{"compound": "ZnO", "system": "ε_biax = +1.5% in the (11-20) plane", "method": "PBE", "lattice strain Δd/d0 of the (11-20) planes [%]": -1.538}